Calculated properties

* gas-phase formation of In(CH3)2Cl and CH4 from In(CH3)3 and HCl by protonolysis: transition-state theory with Eckart tunneling on CCSD(T)//ωB97X-D3(BJ) (remark: the same calculation in ωB97M-V missed its lab check on rates; its basis overbinds saddles with such heavy atoms, so the barrier is probably too low) log10 of the rate constant in cm³ molecule⁻¹ s⁻¹ (100 °C, high-pressure limit) -15.3, log10 of the rate constant in cm³ molecule⁻¹ s⁻¹ (200 °C, high-pressure limit) -14.9, log10 of the rate constant in cm³ molecule⁻¹ s⁻¹ (300 °C, high-pressure limit) -14.6, log10 of the rate constant in cm³ molecule⁻¹ s⁻¹ (400 °C, high-pressure limit) -14.4
* adsorbed SiH2OCH(CH3)2 on Si–Ti-terminated C54-TiSi2(131) (lattice constants ordered a < b < c): r2SCAN+rVV10//rev-vdW-DF2 (remark: the same calculation in rev-vdW-DF2 missed its lab check) formation energy (against CH4(g), H2O(g), SiH4(g) and H2(g)) -0.70 eV
* (110)-oriented germanium with hydrogen surface termination outside the reaction site, band of the Ge-S stretch of SH bonded to Ge (one mode per cell) at the reacting site after the step H2S(g) → SH* + H* (at two bonded surface atoms (bare Ge and bare Ge)), 1.4 nm² surface cell: PBEsol (remark: the product may have lower forms) mean length of the stretching bonds 2.253 Å
* [Ru(NH3)(OH)4(H2O)](aq), octahedral, S = 1: ωB97M-V/SMD//B3LYP-D4 with no outer waters intrinsic atomic orbital charge on Ru 1.64 e, intrinsic atomic orbital charge on the ammonia ligand 0.26 e, mean intrinsic atomic orbital charge per hydroxide ligand -0.52 e, intrinsic atomic orbital charge on the water ligand 0.17 e, intrinsic atomic orbital charge on the most positive H 0.440 e, spin population on Ru 1.64
* gas-phase reaction InMe3(C2H4) → InMe3 + C2H4: PBE0-D3(BJ) (remark: this method missed its lab check; a ligand is only loosely held) bond dissociation enthalpy at 298 K 26.6 kJ/mol, reaction entropy at 298 K and 1 bar 123 J/(mol K)
* AlN(10-10) passivated with one NH2 group on every outermost Al and one H atom on every outermost N, band of the Hf-Cl stretch of Cl bonded to Hf (one mode per cell) at the reacting site after the step N-H* + HfCl4 → N-HfCl3* + HCl, 0.9 nm² surface cell: rev-vdW-DF2 (remark: not checked against measurements; the product may have lower forms; less sure, as it couples to atoms that were held) infrared intensity (per cell, field normal to the surface) 27 km/mol
* 4H-silicon carbide, iron substitutional on silicon, 4H polytype, charge -2, spin 2, on the hexagonal site of Si, about Cs symmetry, nucleus: Si with 4 C at 1.82 to 1.91 Å, 3.07 Å from the atom with the most spin, mean of 2 alike, the higher in isotropic coupling's size of 2 such: HSE06 (remark: sensitive to the k-mesh; the isotropic part lacks core polarization) isotropic ²⁹Si hyperfine coupling a -4.15 MHz, axial ²⁹Si hyperfine coupling b (A∥ = a + 2b) -0.57 MHz
* Al3V (I4/mmm), randomly placed Al vacancies, D022 structure, 6.2 per 100 lattice sites, or 8% of the Al sites, begun with parallel moments: PBEsol (remark: a cell changed shape, which a film might not allow) rough share of the projected density of states at the Fermi level (on Al) 4 %, rough share of the projected density of states at the Fermi level (on V) 96 %